Q: What does r²SCAN shifted to the HSE06 gap give for VInCa₂O₆ (No. 14)?
A: The threshold energy for direct absorption of 1 per micrometer is 3.41 eV, the calculated excess of the optical onset over the energy gap is 0.10 eV, the threshold energy for direct absorption of 10 per micrometer is 3.53 eV, the direct absorption coefficient at 589 nm is 0.00 per μm and the ideal solar cell efficiency for a 0.5 μm thick absorber with direct absorption only is 1.6 %.

Task: estimate the r²SCAN+rVV10 shifted to the HSE06 gap result for C₂H₂ClN₃ (No. 29).
Answer: threshold energy for direct absorption of 1 per micrometer 6.10 eV, calculated excess of the optical onset over the energy gap 0.10 eV, threshold energy for direct absorption of 10 per micrometer 6.31 eV, direct absorption coefficient at 589 nm 0.00 per μm and ideal solar cell efficiency for a 0.5 μm thick absorber with direct absorption only 0.0 %

Q: What does r²SCAN shifted to the HSE06 gap give for α-V₂Mg₂O₇?
A: The threshold energy for direct absorption of 1 per micrometer is 4.83 eV, the calculated excess of the optical onset over the energy gap is 0.05 eV, the threshold energy for direct absorption of 10 per micrometer is 4.99 eV, the direct absorption coefficient at 589 nm is 0.00 per μm and the ideal solar cell efficiency for a 0.5 μm thick absorber with direct absorption only is 0.0 %.

Task: estimate the r²SCAN+U shifted to the HSE06 gap result for Li2FeCr(PO4)2 (P21/m).
Answer: threshold energy for direct absorption of 1 per micrometer 3.57 eV, calculated excess of the optical onset over the energy gap 0.02 eV, threshold energy for direct absorption of 10 per micrometer 7.62 eV, direct absorption coefficient at 589 nm 0.00 per μm and ideal solar cell efficiency for a 0.5 μm thick absorber with direct absorption only 0.6 %

Task: estimate the r²SCAN shifted to the HSE06 gap result for PtMgY₂O₆ (No. 146).
Answer: threshold energy for direct absorption of 1 per micrometer 4.26 eV, calculated excess of the optical onset over the energy gap 0.20 eV, threshold energy for direct absorption of 10 per micrometer 4.55 eV, direct absorption coefficient at 589 nm 0.00 per μm and ideal solar cell efficiency for a 0.5 μm thick absorber with direct absorption only 0.0 %

Q: What does r²SCAN+rVV10 shifted to the HSE06 gap give for Sr₂TeBrCl (No. 12)?
A: The threshold energy for direct absorption of 1 per micrometer is 3.94 eV, the calculated excess of the optical onset over the energy gap is 0.22 eV, the threshold energy for direct absorption of 10 per micrometer is 4.18 eV, the direct absorption coefficient at 589 nm is 0.00 per μm and the ideal solar cell efficiency for a 0.5 μm thick absorber with direct absorption only is 0.1 %.

Q: What does r²SCAN+rVV10 shifted to the HSE06 gap give for C₆H₉ClCuN₂O₄ (No. 2)?
A: The threshold energy for direct absorption of 1 per micrometer is 3.75 eV, the calculated excess of the optical onset over the energy gap is 0.00 eV, the threshold energy for direct absorption of 10 per micrometer is 4.57 eV, the direct absorption coefficient at 589 nm is 0.00 per μm and the ideal solar cell efficiency for a 0.5 μm thick absorber with direct absorption only is 0.3 %.

Task: estimate the r²SCAN shifted to the HSE06 gap result for Ca₃BO₃As (No. 194).
Answer: threshold energy for direct absorption of 1 per micrometer 3.08 eV, calculated excess of the optical onset over the energy gap 0.02 eV, threshold energy for direct absorption of 10 per micrometer 3.34 eV, direct absorption coefficient at 589 nm 0.00 per μm and ideal solar cell efficiency for a 0.5 μm thick absorber with direct absorption only 3.7 %

Q: What does r²SCAN+rVV10 shifted to the HSE06 gap give for C₁₈H₁₄FNO₃S (No. 2)?
A: The threshold energy for direct absorption of 1 per micrometer is 4.33 eV, the calculated excess of the optical onset over the energy gap is 0.11 eV, the threshold energy for direct absorption of 10 per micrometer is 4.90 eV, the direct absorption coefficient at 589 nm is 0.00 per μm and the ideal solar cell efficiency for a 0.5 μm thick absorber with direct absorption only is 0.0 %.

Q: What does r²SCAN+rVV10 shifted to the HSE06 gap give for C₉H₁₅NO₃ (No. 4)?
A: The threshold energy for direct absorption of 1 per micrometer is 5.97 eV, the calculated excess of the optical onset over the energy gap is 0.04 eV, the threshold energy for direct absorption of 10 per micrometer is 6.19 eV, the direct absorption coefficient at 589 nm is 0.00 per μm and the ideal solar cell efficiency for a 0.5 μm thick absorber with direct absorption only is 0.0 %.

Q: What does r²SCAN shifted to the HSE06 gap give for AlH₃ (No. 63)?
A: The threshold energy for direct absorption of 1 per micrometer is 5.57 eV, the calculated excess of the optical onset over the energy gap is 1.51 eV, the threshold energy for direct absorption of 10 per micrometer is 5.87 eV, the direct absorption coefficient at 589 nm is 0.00 per μm and the ideal solar cell efficiency for a 0.5 μm thick absorber with direct absorption only is 0.0 %.

Q: What does r²SCAN+rVV10 shifted to the HSE06 gap give for ICl (P21/c)?
A: The threshold energy for direct absorption of 1 per micrometer is 2.89 eV, the calculated excess of the optical onset over the energy gap is 0.20 eV, the threshold energy for direct absorption of 10 per micrometer is 3.08 eV, the direct absorption coefficient at 589 nm is 0.00 per μm and the ideal solar cell efficiency for a 0.5 μm thick absorber with direct absorption only is 5.7 %.

Task: estimate the r²SCAN shifted to the HSE06 gap result for RbGeH₃ (No. 11).
Answer: threshold energy for direct absorption of 1 per micrometer 3.32 eV, calculated excess of the optical onset over the energy gap 0.15 eV, threshold energy for direct absorption of 10 per micrometer 3.49 eV, direct absorption coefficient at 589 nm 0.00 per μm and ideal solar cell efficiency for a 0.5 μm thick absorber with direct absorption only 2.0 %

Task: estimate the r²SCAN+U shifted to the HSE06 gap result for MnLiNaO₃ (No. 12).
Answer: threshold energy for direct absorption of 1 per micrometer 3.81 eV, calculated excess of the optical onset over the energy gap 0.11 eV, threshold energy for direct absorption of 10 per micrometer 4.04 eV, direct absorption coefficient at 589 nm 0.00 per μm and ideal solar cell efficiency for a 0.5 μm thick absorber with direct absorption only 0.2 %

Q: What does r²SCAN shifted to the HSE06 gap give for HfLaO₂N (No. 24)?
A: The threshold energy for direct absorption of 1 per micrometer is 3.94 eV, the calculated excess of the optical onset over the energy gap is 0.39 eV, the threshold energy for direct absorption of 10 per micrometer is 4.66 eV, the direct absorption coefficient at 589 nm is 0.00 per μm and the ideal solar cell efficiency for a 0.5 μm thick absorber with direct absorption only is 0.1 %.

Task: estimate the r²SCAN+rVV10 shifted to the HSE06 gap result for Cs2La2HfSe6 (C2/m).
Answer: threshold energy for direct absorption of 1 per micrometer 3.08 eV, calculated excess of the optical onset over the energy gap 0.43 eV, threshold energy for direct absorption of 10 per micrometer 3.26 eV, direct absorption coefficient at 589 nm 0.00 per μm and ideal solar cell efficiency for a 0.5 μm thick absorber with direct absorption only 3.3 %

Q: What does r²SCAN+rVV10 shifted to the HSE06 gap give for CdHoFrSe₃ (No. 63) (remark: 4f levels left out)?
A: The threshold energy for direct absorption of 1 per micrometer is 3.08 eV, the calculated excess of the optical onset over the energy gap is 0.11 eV, the threshold energy for direct absorption of 10 per micrometer is 3.62 eV, the direct absorption coefficient at 589 nm is 0.00 per μm and the ideal solar cell efficiency for a 0.5 μm thick absorber with direct absorption only is 3.9 %.

Task: estimate the r²SCAN shifted to the HSE06 gap result for TaAg₃Ca₂O₆ (No. 12).
Answer: threshold energy for direct absorption of 1 per micrometer 3.46 eV, calculated excess of the optical onset over the energy gap 0.23 eV, threshold energy for direct absorption of 10 per micrometer 4.29 eV, direct absorption coefficient at 589 nm 0.00 per μm and ideal solar cell efficiency for a 0.5 μm thick absorber with direct absorption only 1.6 %

Q: What does r²SCAN shifted to the HSE06 gap give for NaAlC₂N₄ (No. 60)?
A: The threshold energy for direct absorption of 1 per micrometer is 5.45 eV, the calculated excess of the optical onset over the energy gap is 0.51 eV, the threshold energy for direct absorption of 10 per micrometer is 6.06 eV, the direct absorption coefficient at 589 nm is 0.00 per μm and the ideal solar cell efficiency for a 0.5 μm thick absorber with direct absorption only is 0.0 %.

Task: estimate the r²SCAN shifted to the HSE06 gap result for NaHS₃ (No. 4).
Answer: threshold energy for direct absorption of 1 per micrometer 2.90 eV, calculated excess of the optical onset over the energy gap 0.15 eV, threshold energy for direct absorption of 10 per micrometer 3.51 eV, direct absorption coefficient at 589 nm 0.00 per μm and ideal solar cell efficiency for a 0.5 μm thick absorber with direct absorption only 5.3 %

Q: What does r²SCAN+rVV10 shifted to the HSE06 gap give for C₁₄H₁₉NO₅S (No. 4)?
A: The threshold energy for direct absorption of 1 per micrometer is 5.60 eV, the calculated excess of the optical onset over the energy gap is 0.01 eV, the threshold energy for direct absorption of 10 per micrometer is 5.61 eV, the direct absorption coefficient at 589 nm is 0.00 per μm and the ideal solar cell efficiency for a 0.5 μm thick absorber with direct absorption only is 0.0 %.

Q: What does r²SCAN shifted to the HSE06 gap give for delta′-SrSiO3 (P21/c)?
A: The threshold energy for direct absorption of 1 per micrometer is 7.02 eV, the calculated excess of the optical onset over the energy gap is 0.51 eV, the threshold energy for direct absorption of 10 per micrometer is 8.15 eV, the direct absorption coefficient at 589 nm is 0.00 per μm and the ideal solar cell efficiency for a 0.5 μm thick absorber with direct absorption only is 0.0 %.

Q: What does r²SCAN+rVV10 shifted to the HSE06 gap give for NaAgSnBr4 (Imma)?
A: The threshold energy for direct absorption of 1 per micrometer is 3.25 eV, the calculated excess of the optical onset over the energy gap is 0.16 eV, the threshold energy for direct absorption of 10 per micrometer is 3.69 eV, the direct absorption coefficient at 589 nm is 0.00 per μm and the ideal solar cell efficiency for a 0.5 μm thick absorber with direct absorption only is 2.4 %.

Q: What does r²SCAN shifted to the HSE06 gap give for TlPtS₂O₈ (No. 12)?
A: The threshold energy for direct absorption of 1 per micrometer is 2.92 eV, the calculated excess of the optical onset over the energy gap is 0.15 eV, the threshold energy for direct absorption of 10 per micrometer is 2.96 eV, the direct absorption coefficient at 589 nm is 0.00 per μm and the ideal solar cell efficiency for a 0.5 μm thick absorber with direct absorption only is 4.4 %.